At the DFT-r2SCAN level, the (010) surface of FeNiB2 in Pmc21 (3.9 Å film) (remark: doubtful: it includes the strain energy of another functional's geometry) shows a surface energy of 2.9 J/m².

At the DFT-PBEsol level, Al at the Si position (Al(Si)) (8-fold site) in CsEuSi₄ in Pmmm (1 in every 16 substituted) shows a lattice constant a of 3.914 Å, a lattice constant b of 4.256 Å, a lattice constant c of 9.578 Å, a mean distance from the doped site to its 2 nearest neighbours of 2.440 Å and a change in volume per atom of 0.726 %.

According to DFT-r2SCAN, a neutral Se vacancy in a sheet of GaSe (36-atom cell) has an ionization potential of 5.6 eV.

At the PET-OMAD-S (machine-learned potential) level, Ga₃Al₂PAs₄ in Cm shows a volume of 22 Å³ per atom.

According to rSCAN, Pb₃HgSeTe₃ in Amm2 has a calculated band gap of 0.2 eV.

At the PET-OMat-S (machine-learned potential) level, the neutral Ce vacancy (V(Ce)) in fluorite CeO₂ (24-atom supercell, Ce-rich conditions) shows a formation energy of 16.5 eV.

At the DFT-HSE06 level, a neutral Bi interstitial in NaBiF6 in Fm-3m (32-atom cell) shows a calculated widest gap near the Fermi level of 3.355 eV and a largest spin moment on one atom of 0.052 μB.

At the DFT-PBE level, orthorhombic Co₂Si shows a density of states within about 0.4 eV of the Fermi level of 0.978 states/eV per atom, a spin polarisation near the Fermi level of -8.14 % and a largest spin moment on one atom of 0.412 μB.

At the DFT-r2SCAN level, Ga at the Si position (Ga(Si)) (site 6 of 9) in ordered Ge₀.₂₅Si₀.₇₅ in Cm (1 in every 18 substituted) (remark: doubtful: it includes the strain energy of another functional's geometry) shows a substitution energy of 0.5 eV.

According to PBE+D3(BJ), In6Se5S in Cm has a mean electron effective mass of 0.07 electron masses.

At the DFT-PBE level, a neutral K interstitial in KLaTe2 in R-3m (28-atom cell, from the pure elements) shows a formation energy of 1.1 eV.

At the DFT-r2SCAN level, the (110) face of LaIrP in I4₁md (d_slab = 5.8 Å) shows a work function of 3.2 eV.